DFT results

compound; space group; case; functional; result
tetragonal LiInH₄; I4₁/a, tetragonal; -; an optimally tuned hybrid (PBE-based); "optimally tuned short-range exact-exchange fraction 37.1 %; spread Ω of the Wannier function used in the optimal tuning 1.57 Å²"
CsLuO2; R3m; -; r2SCAN; net spin moment 0.00 μB per atom
rhombohedral GaBP₂; R3m, rhombohedral; -; HSE06; calculated smallest direct band-gap energy E_g,dir 2.05 eV
alpha-quartz-type gallium arsenate; -; gap: G0W0; the Bethe-Salpeter equation (on r2SCAN's bands, from G0W0's gap); calculated optical gap (first bright exciton, based on the G₀W₀ band gap) 6.34 eV